## TiNi4Ga3 [P4/mmm]
r2SCAN results
permittivity at 633 nm (ε1): 9.2
permittivity at 633 nm (ε2): 18